Computed values

According to HSE06+rVV10 on r²SCAN+rVV10 geometries, Re single atom on suspended monolayer h-BN with a single V_B defect (remark: the same calculation in r2SCAN+rVV10 missed its lab check) has an energy of the lowest-energy site referenced to the adatom on the pristine sheet of -8.88 eV and an energy at the through-sheet saddle point with respect to an adatom on the defect-free sheet of -7.74 eV.